According to DFT-PBEsol, Zr₄PbC₂Se (P6̄m2) has a softest optical mode frequency at q = 0 (negative if unstable) of 53.83 1/cm.
At the MACE-MPA-0 (machine-learned potential) level, Cd2PtO4 (Cmmm) shows a softest optical mode frequency at q = 0 (negative if unstable) of 60.81 1/cm.
At the EAM (force field) level, CoNi₅Al₂ (I4/mmm) shows a softest optical mode frequency at q = 0 (negative if unstable) of 94.74 1/cm.
According to DFT-PBEsol, Au3VSSe3 (R3m) has a softest optical mode frequency at q = 0 (negative if unstable) of 31.62 1/cm.
At the vdW-DF-cx level, LaAu₃Al₂ (P6/mmm) shows a softest optical mode frequency at q = 0 (negative if unstable) of -27.20 1/cm.
At the PET-OMat-S (machine-learned potential) level, Zr2Ru3CoSi2Ge (Amm2) shows a softest optical mode frequency at q = 0 (negative if unstable) of 93.23 1/cm.
At the MACE-MPA-0 (machine-learned potential) level, MgBeZn2O4 (I-42m) shows a softest optical mode frequency at q = 0 (negative if unstable) of 155.1 1/cm.
According to PET-MAD-S 1.6 (machine-learned potential), Al₈Pb (I4/mmm) has a softest optical mode frequency at q = 0 (negative if unstable) of 52.74 1/cm.